First-principles data

Crystal, Symmetry, System, Method, Remark, Average volume per atom [Å³ per atom]
Zn₇S₃SeTe₃, R3m, -, r2SCAN, -, 19.6
MgMnSe₂, P4/mmm, at 2.5 gigapascals, HSE06, not the ground state, 19.8